Simulation summary

Crystal, System, Functional, Remark, Result
a-In-Ga-Zn-O (In:Ga:Zn = 2:1:2) containing an H_i defect, mean over samples, HSE06 (relaxed in HSE06) + transition-state theory with r²SCAN prefactors, "a learned potential made the glass; the activation energy is too high, to judge by measurements", "log10 defect diffusivity (cm²/s), 100 °C, EF at conduction band minimum, trapping at q = -1 -18.3; log10 defect diffusivity (cm²/s), 200 °C, EF at conduction band minimum, trapping at q = -1 -14.7; log10 defect diffusivity (cm²/s), 300 °C, EF at conduction band minimum, trapping at q = -1 -12.3; log10 defect diffusivity (cm²/s), 400 °C, EF at conduction band minimum, trapping at q = -1 -10.7"
oxygen vacancy in amorphous In–Zn–O (In:Zn = 1:1), 162-atom sample no. 3, HISS + transition-state theory with r²SCAN prefactors, a learned potential made the glass; not checked against measurements; the highest saddle's energy is only estimated, "log₁₀ Dq (cm² s⁻¹), q = +2, at 100 °C -18.7; log₁₀ Dq (cm² s⁻¹), q = +2, at 200 °C -15.1; log₁₀ Dq (cm² s⁻¹), q = +2, at 300 °C -12.8; log₁₀ Dq (cm² s⁻¹), q = +2, at 400 °C -11.3"